DFT results

- rhombohedral Co$_{3}$Ni$_{2}$Si$_{10}$ in R-3m, ε$_{biax}$ = -4.5% in the (11-20) plane: GGA-PBEsol DOS within ~0.4 eV of E$_{F}$ 0.210 states/eV per atom